* the gas-phase dissociative electron attachment e⁻ + SH(OMe) → SH + OCH3⁻: r2SCAN-D4//ωB97X-D3(BJ) (remark: not checked against measurements) 0 K thermochemical limit for the reaction 0.91 eV
* a-Ga₂O₃, O atom (neighbours Ga at 1.83 Å (which has 4 O), Ga at 1.92 Å (5 O), Ga at 1.99 Å (3 O); 3.23 Å from the defect) at an O vacancy (charge 0; the missing O was bonded to 3 Ga; nearest metals Ga at 1.6 Å, Ga at 1.6 Å, Ga at 3.0 Å, Ga at 3.1 Å and Ga at 3.8 Å): HSE06 ΔSCF on r2SCAN geometries (remark: not checked against measurements; a learned potential made the glass) O 1s core-level shift (CLS) from the mean O binding energy in the pristine film 0.32 eV
* amorphous Al2O3 with 7.2 OH per nm², surface Al atom (bonded to 5 O, and to N of the adsorbate; 1.8 Å below the adsorbate-free surface's top heavy atom) beside intact adsorbed SiH3(NEt2), coverage 0.90 per nm²: r2SCAN ΔSCF on r2SCAN+rVV10 geometries (remark: its lab check passed, but had no case like this; one small patch, and a learned potential made the glass; the surface is metastable, as it has a lower form; its calibration, in a metal, may not carry over) BE(Al 2p3/2) relative to E_vac of the surface prior to adsorption (single-line experimental calibration) 79.88 eV
* gaseous Si(SiH3)F, name: fluoro(silyl)silicon: ωB97M-V without VV10//ωB97X-D3(BJ) (remark: not checked against measurements) electronic contribution to the mean static polarizability 9.80 Å3
* bond-breaking step that turns adsorbed Al(C₂H₅)₂F into adsorbed Al(C₂H₅)₂ plus fluorine adatom on Al/Ir-terminated IrAl(110): r2SCAN+rVV10//rev-vdW-DF2 (remark: the same calculation in rev-vdW-DF2 missed its lab check) reaction barrier measured from the adsorbed reactant 1.36 eV, E_a,app (from the gas-phase reactant) -1.28 eV
* a-In₂O₃, O atom (of a hydroxyl; neighbours In at 2.13 Å (which has 6 O), In at 2.29 Å (6 O), In at 2.36 Å (6 O); H at 0.997 Å; 1.0 Å from the defect) at interstitial H (charge -1; as a hydroxyl; nearest metals In at 2.6 Å, In at 2.7 Å, In at 2.8 Å, In at 2.9 Å and In at 2.9 Å): r²SCAN (remark: not checked against measurements; a learned potential made the glass; it may ionize in a larger cell; metals trap two of the electrons, and in HSE06 such forms are almost never as stable as charge +1; includes a lasting rearrangement of the glass; without the cell's charged background, about 0.2 eV higher per unit of positive charge; with the core hole its sign may differ) initial-state ΔBE(O 1s) vs. the O mean in the defect-free film 0.80 eV, initial-state O 1s core-level shift (CLS) from the same atom's binding energy in the pristine structure 0.61 eV
* Ir + Hg system (two neutral atoms in free space), ΔE = E_pair − ΣE_atom, lowest electronic state identified: scalar-relativistic MP2 (remark: not checked against measurements; lacks spin-orbit coupling, which matters here; less sure, as one determinant describes the pair poorly) pair potential V(r) at r = 1.3 Å 93.86 eV, pair potential V(r) at r = 2 Å 3.511 eV
* clean (010)-oriented NiSi surface (Pnma convention, b shorter than a and c), surface Ni atom (bonded to 4 Si, and to Cl of the adsorbate; 0.2 Å above the adsorbate-free surface's top heavy atom; one of 2 alike) beside intact adsorbed SiH2Cl2, coverage = 0.89/nm2: PBEsol ΔSCF on r2SCAN+rVV10 geometries (remark: its lab check passed, but had no case like this; the thin slab distorts; the surface is metastable, as it has a lower form; its calibration, in a metal, may not carry over; at best metastable, as a reacted form is lower) Ni 2p3/2 XPS peak position on a Fermi-referenced binding-energy scale calibrated with one measured line 852.83 eV
* solid Ru(C5H4Me)2, P21/c molecular solid, 4 f.u. in each primitive cell, hypothetical packing borrowed from the analogous iron compound: rev-vdW-DF2 mean Ru-C bond length 2.184 Å, shortest intermolecular d(C···H) 2.70 Å, minimum intermolecular H–H distance 2.18 Å, minimum intermolecular C–C distance 3.49 Å, shortest intermolecular d(Ru···C) 4.33 Å
* a free-standing (0001) film of 7 cation layers cut from wurtzite (P63mc) AlN, bare: LDA on r2SCAN+rVV10 geometries (remark: not checked against measurements; unsure, as the film's gap is nearly or fully closed in r2SCAN+rVV10; includes the effect of the field from its faces' net charge; it may have no barrier to the lower form; only metastable) surface excess energy per unit area relative to the parent crystal, averaged over both sides 3.756 J m⁻², E − E_bulk(wurtzite, P63mc) 558.0 meV per cation
* As in place of one Si atom 0.3 Å below the Si-terminated C49-TiSi2(021) surface, axes a < c < b: rev-vdW-DF2 (remark: this method missed its lab check on pure metals; the real surface would probably be partly covered by its own adatoms) substitution energy of As for Si (As referenced to gas-phase AsH₃ minus 3/2 H₂, Si to solid Si) -1.75 eV, energy of segregation from the corresponding site 5.1 Å deep to this site (negative if favorable) -1.21 eV
* the gas-phase dissociative ionization e⁻ + BCl3(thf) → BCl2(thf) + Cl⁺ + 2 e⁻, thf: tetrahydrofuran: PBE0-D3(BJ)//ωB97X-D3(BJ) (remark: not checked against measurements) 0 K thermochemical limit for the reaction 17.87 eV
* gaseous C5F12, name: perfluoropentane: B2GP-PLYP-D3(BJ)//ωB97X-D3(BJ) (remark: not checked against measurements) EA_ad (anion greatly elongated) 0.17 eV, anion vertical detachment energy (anion greatly stretched) 3.15 eV
* M-phase (P21/c) ZrO₂ (1̄01) film with 8 layers of metal ions and vacuum on both sides, 3 HCl(ads) per side per cell, cell area 35 Å²: r2SCAN+rVV10 (remark: not checked against measurements) interlayer spacing between cation layers 1 and 2 (numbered from the surface, averaged over both faces) 2.059 Å, interlayer spacing between cation layers 2 and 3 (numbered from the surface, averaged over both faces) 2.010 Å, interlayer spacing between cation layers 3 and 4 (numbered from the surface, averaged over both faces) 1.991 Å, interlayer spacing between cation layers 4 and 5 (numbered from the surface, averaged over both faces) 2.012 Å
* amorphous In-Ga-Zn oxide (In:Ga:Zn = 1:4:1), Zn atom (neighbours O at 1.91, 1.99 and 2.03 Å; H at 1.72 Å; nearest metal Ga at 3.12 Å; 1.72 Å from the defect) at an O vacancy holding one H (charge +1; as H on metal; the missing O was bonded to 1 In and 2 Ga; nearest metals Zn at 2.0 Å, In at 2.3 Å, Ga at 2.7 Å, Ga at 3.1 Å and Ga at 3.4 Å): LAK on r2SCAN geometries (remark: such values missed their lab check; a learned potential made the glass; includes a lasting rearrangement of the glass; the sign means little, as η is near 1) ⁶⁷Zn quadrupolar coupling constant C_Q -15.4 MHz, EFG asymmetry parameter η 0.94
* solid Ti2(OiPr)4Cl4, P21/c molecular crystal with 2 formula units in the primitive unit cell: PBE0-D4//rev-vdW-DF2 (remark: the same calculation in rev-vdW-DF2 missed its lab check on differences between like compounds; melting and decomposition are ignored; this method overstates metal-organics' vapor pressures, on average over tenfold; a very soft mode may overstate the entropy and pressure) log10 VP (Pa, -25 °C) 1.5, log10 VP (Pa, 25 °C) 4.5, log10 VP (Pa, 75 °C) 6.7, sublimation point at 1 Torr 258 K
* amorphous SiO2 with 4.1 OH per nm², reaction Ru(dmbd)(CO)3 → Ru(dmbd)(CO)2* + CO (Ru(dmbd)(CO)3 = tricarbonyl(2,3-dimethylbutadiene)ruthenium) at a full inhibitor layer of acetic acid (bound by AcOH + OH* → C2H3O2* + H2O; 3.4 per nm²), less one molecule per cell,, 1.45 nm² cell, gas at 10 Pa: transition-state theory on ωB97M-V//r2SCAN+rVV10 (remark: not checked against measurements; one patch of a glass that a learned potential made; the slab has a lower form; with estimated vibrations) log10 of the net rate per site in s⁻¹ at 150 °C, ignoring competing reactions -11.9, log10 of the net rate per site in s⁻¹ at 250 °C, ignoring competing reactions -10.0, log10 of the net rate per site in s⁻¹ at 350 °C, ignoring competing reactions -8.7
* gas-phase cleavage of the parent ion ReOBr⁺ into the fragment ion ReBr⁺ and atomic O: ωB97M-V//ωB97X-D3(BJ) (remark: not checked against measurements; includes a large, rough spin-orbit shift) dissociation energy (T = 0 K) 5.41 eV
* Ca atom adsorbed on the mixed Ca–Si termination of CrB-type CaSi(001), ideal, unreconstructed surface: r²SCAN (remark: not checked against measurements; uses lower magnetic states in which it wasn't relaxed; this ideal face wouldn't be stable in equilibrium) Vineyard attempt frequency along [100] 3.8 THz, abs(ν‡), imaginary mode at the transition state, along [100] 1.2 THz
* protolytic elimination of HF from TiF₄ + HCOOH to form Ti(HCOO)F₃ in the gas phase: r2SCAN-D4//ωB97X-D3(BJ) (remark: the same calculation in ωB97M-V missed its lab check on activation energies; the saddle lies below the separated products) ΔH‡ (298 K, singlet path, vs. separated reactants) 19.1 kJ mol⁻¹
* the reaction Mo((CH3)3CN)2(N(CH3)2)2(g) + 8 SiHCl3(g) → MoSi2(s) + 6 SiCl4(g) + 2 CH3C(CH2)CH3(g) + 2 CH3NCH2(g) + 6 H2(g) + N2(g): ωB97M-V with measured sublimation enthalpies and rev-vdW-DF2's formation energy of the solid (remark: this method missed its lab check) enthalpy of reaction at 298 K 0.24 eV
* amorphous Si3N4 with 4.3 NH2 and 4.3 NH per nm², reaction NH2* + Hhfac → hfac* + NH3 (Hhfac = hexafluoroacetylacetone (enol)), 1.16 nm² cell: HSE06-D3(BJ)//r2SCAN+rVV10 (remark: r2SCAN+rVV10 missed its lab check on barriers; a lower path may exist; its edge-sharing tetrahedra may be unusually reactive; one patch of a glass that a learned potential made; the slab has a lower form) activation barrier relative to the adsorbed state 0.76 eV, ΔE‡ relative to the separated reactants 0.01 eV
* dissociation of an isolated ZrCl(NH₂)₃ molecule into Zr(NH₂)₃ and Cl⁻ upon capture of a free electron: CCSD(T)//ωB97X-D3(BJ) (remark: not checked against measurements) 0 K thermochemical limit for the reaction 1.69 eV
* Ru2NbAl (space group Fm-3m), r2SCAN structure: r2SCAN + Boltzmann transport with a constant mean free path (remark: this method missed its lab check; its Fermi surface is small, so slight doping could change this greatly; it has a gap, or nearly one, in some functional, so may be no metal; the bands' parts of the mean Hall coefficient nearly cancel, so unequal scattering could change even its sign) single-band carrier concentration at 295 K from the absolute value of the mean R_H 0.338 ×10²² cm⁻³, Hall mobility per nm of mean free path at 295 K 0.828 cm²/(V s)
* amorphous Al2O3 on amorphous InGaZn4O7, Ga atom (bonded to 5 O at 1.88 to 2.12 Å; 5.9 Å into the amorphous InGaZn4O7 from the interface) in a stack: HSE06 ΔSCF (remark: atoms' shifts narrowly missed their lab check; one small model of the interface) Ga 2p binding energy shift relative to the average inside the amorphous InGaZn₄O₇ 0.43 eV
* the reaction RuCl2(CO)3* + Al* → RuCl(CO)3* + AlCl* on Ru(0001): r2SCAN+rVV10//rev-vdW-DF2 (remark: the same calculation in rev-vdW-DF2 missed its lab check) reaction barrier referenced to the separately adsorbed reactants 0.33 eV
* the reactant complex of the gas-phase addition MoOCl4 + H2O → Mo(OH)2Cl4, singlet: PBE0-D3(BJ)//ωB97X-D3(BJ) (remark: not checked against measurements) enthalpy relative to the separated reactants at 298 K -50.1 kJ mol⁻¹
* Cu + Nb system (two neutral atoms in free space), lowest-energy spin-unrestricted solution found: scalar-relativistic r2SCAN difference between the numbers of majority- and minority-spin electrons at 1.3 Å 4, difference between the numbers of majority- and minority-spin electrons at 1.4 Å 4, difference between the numbers of majority- and minority-spin electrons at 1.5 Å 4, difference between the numbers of majority- and minority-spin electrons at 1.6 Å 4, difference between the numbers of majority- and minority-spin electrons at 1.8 Å 4, difference between the numbers of majority- and minority-spin electrons at 2 Å 4
* the transition state of the gas-phase insertion Pt(MeCp)(CH3)3 + SiH2 → Pt(SiH2CH3)(MeCp)(CH3)2, singlet path: ωB97X-D3(BJ) bond-breaking Pt···C distance 2.09 Å, Mayer bond order (MBO) of the Pt–C bond being broken 0.86, length of the developing platinum–silicon bond 2.58 Å, Mayer bond order of the forming Pt-Si bond 0.53, length of the developing silicon–carbon bond 2.65 Å, Mayer bond order of the forming Si-C bond 0.20
* W5Si3 (space group I4/mcm), W on Si's site, the 4a Si site: PBEsol + dilute-defect thermodynamics (remark: not checked against measurements) E_f,eff (low T, stoichiometric composition) 1.60 eV
* aqueous conversion of [TaO(OH)3(H2O)2] (octahedral, singlet) to [Ta(OH)5(H2O)] (octahedral, singlet), equation balanced using liquid H2O: ωB97M-V/SMD//B3LYP-D4 with 12 explicit outer waters and a learned potential's vibrations (remark: not checked against measurements; unsure by about 10 kJ/mol) standard Gibbs energy change at 25 °C 1.0 kJ mol⁻¹
* single F-for-O substitution in a low-density model of amorphous InGaZnO₄ at 5.53 g/cm³, charge +1, as a fluoride ion, with F bonded to In at 2.22 Å, In at 2.24 Å, In at 2.47 Å, In at 2.57 Å: r²SCAN (remark: a learned potential made the glass) highest harmonic vibrational frequency of the defect atoms (host fixed) 316 cm⁻¹, Bader effective charge of that F -0.81 e